- WO3 in P21/c, As on W's site, in the growth that favours it most: r2SCAN with HSE06 band edges formation energy in the +2 charge state with the Fermi level at the valence band maximum 0.11 eV, formation energy in the 0 charge state with the Fermi level at the valence band maximum 2.68 eV, formation energy in the -1 charge state with the Fermi level at the valence band maximum 3.83 eV
- Mg$_2$InSbN$_4$ in Pmn2$_1$, orthorhombic, indium on the magnesium site, in equilibrium with the phases into which the crystal would decompose: r2SCAN with HSE06 band edges (remark: further charges may be stable) formation energy in the 0 charge state with the Fermi level at the valence band maximum 0.68 eV
- CaV$_2$O$_6$ in C2/m, monoclinic, substitutional molybdenum on the vanadium site, in the growth that favours it most: r2SCAN with HSE06 band edges (remark: further charges may be stable) formation energy in the +1 charge state with the Fermi level at the valence band maximum -2.25 eV, formation energy in the 0 charge state with the Fermi level at the valence band maximum 1.14 eV
- BaGeF$_6$ in R$\bar{3}$m, rhombohedral, substitutional aluminum on the germanium site, in the growth that favours it most: r2SCAN with HSE06 band edges (remark: further charges may be stable) formation energy in the 0 charge state with the Fermi level at the valence band maximum 0.60 eV
- ZnTi(BO$_3$)$_2$ in P2$_1$/c, monoclinic, substitutional aluminum on the titanium site, in the growth that favours it most: r2SCAN with HSE06 band edges (remark: further charges may be stable) formation energy in the 0 charge state with the Fermi level at the valence band maximum 1.38 eV
- Ba$_4$Sn$_3$O$_{10}$ in I4/mmm, tetragonal, substitutional fluorine on the oxygen site, site 4e at 0 0 0.21, in the growth that favours it most: r2SCAN with HSE06 band edges formation energy in the 0 charge state with the Fermi level at the valence band maximum 0.74 eV
- Ba$_3$SiO$_5$ in I4/mcm, tetragonal, substitutional chlorine on the oxygen site, site 4c at 0 0 0, in the growth that favours it most: r2SCAN with HSE06 band edges (remark: further charges may be stable) formation energy in the +1 charge state with the Fermi level at the valence band maximum -2.00 eV
- AlTaO4 in Pbcn, Ta on Al's site, in the growth that favours it most: r2SCAN with HSE06 band edges (remark: further charges may be stable) formation energy in the 0 charge state with the Fermi level at the valence band maximum 1.43 eV
- BaSbO(BO$_3$) in Pnma, orthorhombic, barium on the antimony site, in the growth that favours it most: r2SCAN with HSE06 band edges formation energy in the 0 charge state with the Fermi level at the valence band maximum 2.64 eV, formation energy in the -1 charge state with the Fermi level at the valence band maximum 3.84 eV
- MgHf$_2$O$_5$ in Cmcm, orthorhombic, oxygen self-interstitial, in the growth that favours it most: r2SCAN with HSE06 band edges formation energy in the +2 charge state with the Fermi level at the valence band maximum 0.36 eV, formation energy in the +1 charge state with the Fermi level at the valence band maximum 0.81 eV
- shcherbinaite (V$_2$O$_5$), substitutional nitrogen on the oxygen site, site 4e at 0.25 0.1 0.49, in the growth that favours it most: r2SCAN+rVV10 with HSE06 band edges formation energy in the +2 charge state with the Fermi level at the valence band maximum 0.01 eV
- RbIn$_5$S$_8$ in C2/m, monoclinic, substitutional manganese on the indium site, site 4i at 0.15 0 0.42, in the growth that favours it most: r2SCAN with HSE06 band edges formation energy in the +5 charge state with the Fermi level at the valence band maximum -1.23 eV, formation energy in the +2 charge state with the Fermi level at the valence band maximum -0.09 eV, formation energy in the +1 charge state with the Fermi level at the valence band maximum -0.32 eV, formation energy in the 0 charge state with the Fermi level at the valence band maximum 0.57 eV
- BaAl$_2$O(BO$_3$)$_2$ in R32, rhombohedral, substitutional nickel on the aluminum site, in the growth that favours it most: r2SCAN with HSE06 band edges formation energy in the +1 charge state with the Fermi level at the valence band maximum 0.70 eV, formation energy in the 0 charge state with the Fermi level at the valence band maximum 1.48 eV
- CaGe2O5 in P-1, La on Ca's site, in the growth that favours it most: r2SCAN with HSE06 band edges (remark: further charges may be stable) formation energy in the -1 charge state with the Fermi level at the valence band maximum 7.06 eV
- CaAg$_2$O$_4$ in I4$_1$/a, tetragonal, calcium self-interstitial, in equilibrium with the phases into which the crystal would decompose: r2SCAN with HSE06 band edges (remark: further charges may be stable) formation energy in the +2 charge state with the Fermi level at the valence band maximum 1.09 eV
- Sr$_2$InTaO$_6$ in C2/m, monoclinic, substitutional cobalt on the tantalum site, in the growth that favours it most: r2SCAN with HSE06 band edges formation energy in the +3 charge state with the Fermi level at the valence band maximum -0.76 eV, formation energy in the +2 charge state with the Fermi level at the valence band maximum -0.06 eV, formation energy in the +1 charge state with the Fermi level at the valence band maximum 0.68 eV
- ZrO2 in P42/nmc, C on O's site, in the growth that favours it most: r2SCAN with HSE06 band edges formation energy in the +1 charge state with the Fermi level at the valence band maximum 0.53 eV
- SrWON$_2$ in P1, triclinic, substitutional carbon on the nitrogen site, site 1a at 1.0 0.03 0.5, in equilibrium with the phases into which the crystal would decompose: r2SCAN with HSE06 band edges formation energy in the +1 charge state with the Fermi level at the valence band maximum 2.79 eV
- Ba$_4$O$_3$ in P$\bar{4}$3m, cubic, substitutional sulfur on the oxygen site, in the growth that favours it most: r2SCAN+rVV10 with HSE06 band edges formation energy in the 0 charge state with the Fermi level at the valence band maximum 0.78 eV, formation energy in the -1 charge state with the Fermi level at the valence band maximum 1.40 eV
- TiGeO$_4$ in P2$_1$/c, monoclinic, germanium self-interstitial, in the growth that favours it most: r2SCAN with HSE06 band edges (remark: further charges may be stable) formation energy in the +2 charge state with the Fermi level at the valence band maximum -1.99 eV
- double perovskite Ba$_2$YTaO$_6$ in Fm$\bar{3}$m, cubic, substitutional lanthanum on the barium site, in the growth that favours it most: r2SCAN with HSE06 band edges (remark: further charges may be stable; The perfect crystal gains by a distortion that a defect or a carrier set off in another calculation, so it is probably unstable at 0 K, and these numbers are for the undistorted form) formation energy in the +1 charge state with the Fermi level at the valence band maximum -3.42 eV
- triclinic BiNbO$_4$, niobium self-interstitial, in the growth that favours it most: r2SCAN with HSE06 band edges (remark: further charges may be stable) formation energy in the +5 charge state with the Fermi level at the valence band maximum -8.28 eV, formation energy in the +4 charge state with the Fermi level at the valence band maximum -5.68 eV, formation energy in the +3 charge state with the Fermi level at the valence band maximum -2.89 eV, formation energy in the +2 charge state with the Fermi level at the valence band maximum 0.14 eV, formation energy in the +1 charge state with the Fermi level at the valence band maximum 3.06 eV, formation energy in the 0 charge state with the Fermi level at the valence band maximum 6.12 eV
- Bi$_{25}$GaO$_{39}$ in P1, triclinic, bismuth on the gallium site, in the growth that favours it most: r2SCAN with HSE06 band edges (remark: further charges may be stable) formation energy in the +1 charge state with the Fermi level at the valence band maximum -0.24 eV, formation energy in the 0 charge state with the Fermi level at the valence band maximum 1.16 eV
- Sc2In4O9 in P-3c1, Mg on In's site, site 4d at 1/3 2/3 0.31, in the growth that favours it most: r2SCAN with HSE06 band edges formation energy in the 0 charge state with the Fermi level at the valence band maximum 1.90 eV